[r2SCAN] K2NaSbO4 (#82): CBM effective mass = 0.48 m_e
[r2SCAN] Cs2POF5 (#107): CBM effective mass = 0.54 m_e